When SeS2 [C2] is calculated with LDA (remark: doubtful: it includes the strain energy of another functional's geometry), the mixing energy relative to S and Se in the P3121 structure is 19.46 meV per atom.